Computed values

PBEsol gives half-Heusler NiSbSc in F-43m (+1% biaxial strain in the (111) plane, other dimensions held) a calculated smallest valence-to-conduction band gap at the same k-point of 1.254 eV.